Simulation summary

Task: estimate the BEEF-vdW result for the cesium rubidium gold antimonide Cs<sub>3</sub>Rb<sub>2</sub>AuSb<sub>2</sub> (space group R-3m, rhombohedral) (remark: doubtful).
Answer: hole mass (harmonic mean over directions) 1.115 m_e